KNbBr6 [Cm, No. 8] by r²SCAN+rVV10 → crystal density 3.78 g cm⁻³, decomposition energy (negative if stable) 14 meV atom⁻¹, E_coh per atom 3.32 eV atom⁻¹
LiGaTeS [I212121, No. 24] by r2SCAN → crystal density 4.01 g cm⁻³, decomposition energy (negative if stable) 36 meV atom⁻¹, E_coh per atom 3.34 eV atom⁻¹
CaMgCd4 [P6/mmm, No. 191] by a learned potential, on slabs that it relaxed and DFT didn't → mean surface energy γ of the equilibrium morphology (slabs relaxed by ML force field, not by DFT) 0.79 J/m2, fractional contribution of the dominant facet family to the Wulff surface area, using MLFF-relaxed rather than DFT-relaxed slabs 55 %, flatness of the Wulff construction from slabs optimized with a machine-learned interatomic potential and not with DFT 1.19, elongation of the equilibrium crystal shape from slabs relaxed with a machine-learned potential rather than DFT 1, Wulff particle sphericity Ψ (surface slabs relaxed by a machine-learning force field, not DFT) 0.96
KNaNb2O6 [Cm] by r2SCAN → formation energy -2.75 eV atom⁻¹
Y2ZrH9 [R-3m, No. 166] by a learned potential, on a structure that the potential relaxed and DFT didn't → volume after relaxation with a machine-learning interatomic potential instead of DFT 8.51 Å³ per atom, MLIP formation energy (MLIP-relaxed structure, no DFT relaxation) -0.447 eV atom⁻¹, MLIP energy above competing phases (MLIP-relaxed structure, no DFT relaxation) 161 meV atom⁻¹
Mg2ZnBN3 [P63/mmc, No. 194] by r²SCAN+rVV10 → computed E_P at the smallest direct gap 3.04 eV
NbTeI [C2/m, No. 12] by r²SCAN+rVV10 → formation energy -0.61 eV atom⁻¹
LiMgAuIn [F-43m, No. 216] by PBEsol → formation energy -0.49 eV atom⁻¹